Calculated properties

Cu7Nb in Fm-3m
functional: r²SCAN
volume: 12.7 A^3/atom

SrBiO3 in P21/c
functional: HSE06
threshold energy for strong absorption (10 per micrometer): 2.048 eV
reflectance (589 nm): 38.91 %
refractive index n (λ = 589 nm): 4.104
589 nm extinction coefficient: 0.905
refractive index n (λ = 193 nm): 2.300
193 nm extinction coefficient: 0.741

UO2Cl2 in R-3m
functional: DD-RSH-CAM
calculated direct band gap: 5.835 eV

ZrPt3TeSe7 in P3m1, uniaxial strain ∥ [11-20]: -1.5%
functional: r2SCAN+D3(BJ)
mean lateral strain ε_lat: 0.705 %

ZrGa2-type Al2Ti, external pressure of 3 GPa
functional: PBEsol
N(E) within ~0.2 eV of EF: 0.434 states/eV per atom

A-gadolinia, (11-20) in-plane biaxial strain of +1.6%, no out-of-plane cell relaxation
functional: r²SCAN
hole conductivity effective mass (directional harmonic mean): 1.023 m₀
largest local spin magnetic moment μ_spin: 6.752 μB

Rh2Co3 in I4/mmm
functional: PBEsol
cell parameter a: 2.597 Å
unit-cell edge length c: 17.39 Å
D_calc: 10.83 g/cm^3
average nearest-neighbor distance: 2.483 Å

Al4GaBAs6 in P3m1
functional: r²SCAN
polycrystalline shear modulus in the Voigt-Reuss-Hill approximation: 47.66 GPa
aggregate Young's modulus Y (VRH): 119.2 GPa
elastic constant C11: 145.0 GPa
elastic constant C12: 48.59 GPa
elastic constant C13: 39.54 GPa